Task: estimate the HSE06 on r²SCAN+rVV10 geometries result for anatase TiO2 with 1 La for Ti and 1 interstitial H in 16 formula units (lowest arrangement found, stress-free) (remark: the same calculation in r2SCAN+rVV10 missed its lab check; the rutile cell is partly reconstructed; the rutile cell can't hold a distortion that may lower it; these methods wrongly put other TiO2 phases below rutile).
Answer: energy relative to the rutile phase -99.2 meV per formula unit

Q: What does r²SCAN give for a Zn atom (bonded to 4 O; 2.52 Å from the defect) at interstitial H (charge +1; as a hydroxyl; nearest metals Zn at 2.5 Å, In at 2.6 Å, In at 2.6 Å, In at 2.7 Å and Ga at 2.9 Å) in amorphous InGaZnO4 of low density (5.53 g/cm³) (remark: not checked against measurements; a learned potential made the glass; without the cell's charged background, about 0.2 eV higher per unit of positive charge; with the core hole its sign may differ)?
A: The initial-state Zn 1s binding-energy shift (relative to its element's mean in the defect-free film) is 0.05 eV and the initial-state Zn 1s binding-energy shift (relative to the same atom without the defect) is 0.30 eV.